Task: estimate the vdW-DF-cx result for trigonal C$_{4}$Ge$_{2}$Si$_{5}$Sn in No. 156 (uniaxially strained by -1% along [1-100]).
Answer: mean density of states in a window of roughly ±0.4 eV centred on E$_{F}$ 0.167 states/eV per atom

Task: estimate the PBEsol result for trigonal ordered Hf$_{0.5}$Ti$_{0.5}$N in No. 156 (uniaxially strained by +0.5% along [1-100]).
Answer: mean density of states in a window of roughly ±0.4 eV centred on E$_{F}$ 0.347 states/eV per atom, ΔE vs. the undeformed cell 0.295 meV per atom and σ (uniaxial, tension positive) 2.088 GPa

Task: estimate the PBE result for HfZr3Cu2 in P2/m (+4.5% shear strain between [001] and [010]).
Answer: mean density of states in a window of roughly ±0.4 eV centred on E$_{F}$ 0.695 states/eV per atom, ΔE vs. the undeformed cell 7.468 meV per atom and σ$_{shear}$ 2.768 GPa

Task: estimate the PBE+U+D3(BJ) result for InNaO in P4/mmm.
Answer: mean density of states in a window of roughly ±0.4 eV centred on E$_{F}$ 0.231 states/eV per atom

Task: estimate the PBEsol result for monoclinic HfSi$_{8}$Ti$_{2}$Zr in No. 8 ((001) in-plane biaxial strain of +2.4%).
Answer: mean density of states in a window of roughly ±0.4 eV centred on E$_{F}$ 0.311 states/eV per atom

Task: estimate the rev-vdW-DF2 result for monoclinic B$_{6}$N$_{5}$P in No. 8 ((001) in-plane biaxial strain of -0.8%).
Answer: mean density of states in a window of roughly ±0.4 eV centred on E$_{F}$ 0.111 states/eV per atom and average in-plane normal stress (+ tensile, − compressive) -4.126 GPa

Q: What does rSCAN give for tetragonal elemental iron in No. 139?
A: The mean density of states in a window of roughly ±0.4 eV centred on E$_{F}$ is 1.145 states/eV per atom and the maximum local spin moment is 2.242 Bohr magnetons.
Measurements on Fe (γ (fcc), Fm-3m) find an ordered moment of 0.7 μB (for Fe, approximate, metastable γ-Fe at low temperature).

Q: What does PBEsol give for orthorhombic GeMgN$_{4}$Pb$_{2}$ in No. 40?
A: The mean density of states in a window of roughly ±0.4 eV centred on E$_{F}$ is 0.269 states/eV per atom and the configurational energy (I-4 ordering taken as zero) is 22.82 meV per atom.

Q: What does LDA give for BaMoP2O8 in C2/m (-1% uniaxial strain along [001]) (remark: doubtful)?
A: The mean density of states in a window of roughly ±0.4 eV centred on E$_{F}$ is 0.256 states/eV per atom and the spin polarization around the Fermi energy is 87.98 %.

Task: estimate the PBEsol result for orthorhombic FeMnNi$_{9}$Pt in No. 38 (uniaxially strained by +3% along [100]).
Answer: mean density of states in a window of roughly ±0.4 eV centred on E$_{F}$ 1.137 states/eV per atom, spin polarization around the Fermi energy -40.61 %, maximum local spin moment 3.152 Bohr magnetons and ΔE vs. the undeformed cell 4.908 meV per atom

Q: What does r2SCAN give for Ba2LaCu3O7 in Pmmm (-1.6% biaxial strain in the (001) plane) (remark: doubtful)?
A: The mean density of states in a window of roughly ±0.4 eV centred on E$_{F}$ is 0.253 states/eV per atom.

Task: estimate the r2SCAN result for tetragonal BaNb$_{2}$O$_{6}$Pb in No. 123 (P4/mmm configuration, 33% heteroatomic pairs).
Answer: mean density of states in a window of roughly ±0.4 eV centred on E$_{F}$ 0.287 states/eV per atom and configurational energy (Fm-3m ordering taken as zero) 2.193 meV per atom

Q: What does PBE give for orthorhombic MoS$_{8}$Ta$_{2}$W in No. 25?
A: The mean density of states in a window of roughly ±0.4 eV centred on E$_{F}$ is 0.406 states/eV per atom.

Task: estimate the PBEsol result for hexagonal MoN$_{3}$W$_{2}$ in No. 190 ((11-20) in-plane biaxial strain of -1%).
Answer: mean density of states in a window of roughly ±0.4 eV centred on E$_{F}$ 0.530 states/eV per atom and average in-plane normal stress (+ tensile, − compressive) -8.541 GPa

Q: What does SCAN give for La2Ru6InSi3 in Pmm2?
A: The mean density of states in a window of roughly ±0.4 eV centred on E$_{F}$ is 0.742 states/eV per atom.

Task: estimate the rev-vdW-DF2 result for trigonal ordered Bi$_{2}$Se$_{0.5}$S$_{0.5}$ in No. 156.
Answer: mean density of states in a window of roughly ±0.4 eV centred on E$_{F}$ 0.434 states/eV per atom

Q: What does PBE give for trigonal C$_{2}$NbSi in No. 156?
A: The mean density of states in a window of roughly ±0.4 eV centred on E$_{F}$ is 0.366 states/eV per atom.

Q: What does PBEsol give for trigonal CoCu in No. 164?
A: The mean density of states in a window of roughly ±0.4 eV centred on E$_{F}$ is 0.680 states/eV per atom and the maximum local spin moment is 1.637 Bohr magnetons.

Task: estimate the WC result for cubic Co$_{3}$N$_{4}$ in No. 227 (in the unit cell of Co$_{3}$O$_{4}$) (remark: doubtful).
Answer: mean density of states in a window of roughly ±0.4 eV centred on E$_{F}$ 0.837 states/eV per atom

Task: estimate the r2SCAN result for CsRbOs4O12 in I-4m2.
Answer: mean density of states in a window of roughly ±0.4 eV centred on E$_{F}$ 0.534 states/eV per atom

Q: What does PBE give for Si8CGe7 in Amm2?
A: The mean density of states in a window of roughly ±0.4 eV centred on E$_{F}$ is 0.061 states/eV per atom.

Q: What does PBEsol give for InSb-IV in Cmcm (+1.6% uniaxial strain along [001], other dimensions held)?
A: The mean density of states in a window of roughly ±0.4 eV centred on E$_{F}$ is 0.382 states/eV per atom, the ΔE vs. the undeformed cell is 1.628 meV per atom and the σ (uniaxial, tension positive) is 1.079 GPa.

Task: estimate the GFN1-xTB (tight binding) result for orthorhombic Mo$_{3}$S$_{4}$Se$_{4}$Ti in No. 25 (remark: doubtful: the cell isn't fully relaxed).
Answer: mean density of states in a window of roughly ±0.4 eV centred on E$_{F}$ 0.376 states/eV per atom

Q: What does LDA give for monoclinic HfN$_{6}$Nb$_{5}$ in No. 12 (uniaxially strained by -2.4% along [100])?
A: The mean density of states in a window of roughly ±0.4 eV centred on E$_{F}$ is 0.351 states/eV per atom, the ΔE vs. the undeformed cell is 6.672 meV per atom and the σ (uniaxial, tension positive) is -7.574 GPa.